Calculated properties

compound; space group; functional; calculated DD-RSH-CAM E_g(min. direct) − E_g(fundamental) [eV]
ordered K₀.₅Na₀.₅TlCl₃; R3; DD-RSH-CAM with spin-orbit coupling; 0.60